r2SCAN+U predicts that TiCu6O8 in I422 has a calculated density of 4.96 g cm⁻³ and an E_compound − E_competing phases of 106 meV atom⁻¹.

Boltzmann equation in r2SCAN gives Pr3NaGe4O13 in P-1 a wave-like tunneling fraction of the lattice thermal conductivity at 300 K from the Boltzmann transport equation with r2SCAN of 27.60 %, a κL anisotropy (max/min) at 300 K from the r²SCAN phonon BTE of 1.43, a worst-direction phonon thermal conductivity kph at 300 K (Boltzmann transport, r2SCAN) of 1.46 W m-1 K-1, a r2SCAN BTE mode-averaged phonon linewidth normalized by frequency at 300 K of 2.56 % and an average lattice thermal conductivity at 300 K (r2SCAN) of 1.7 W m-1 K-1.

DFT (r2SCAN) gives CdCu4Er in F-43m a calculated density of 9.87 g cm⁻³, an E_compound − E_competing phases of -68 meV atom⁻¹ and a density of states at the Fermi level of 0.42 per eV per atom.

DFT (r2SCAN) gives Y4GeS3 in I4/mmm a formation enthalpy of -2.04 eV atom⁻¹.